First-principles data

trivalent Ge center back-bonded to two Ge atoms and one O atom near the Ge(001)/GeO2 interface, 0.9 Å into the Ge from interface 1, total charge 0, reaction: Ge• + H2 → Ge-H + H by HISS + transition-state theory with a kT/h prefactor (remark: one path at one site in one model; the released atom ends up bonded, not free; not checked against measurements) -> log₁₀ of the forward reaction rate (s⁻¹) including zero-point energy at 125 °C -1.5, log₁₀ of the forward reaction rate (s⁻¹) including zero-point energy at 400 °C 4.6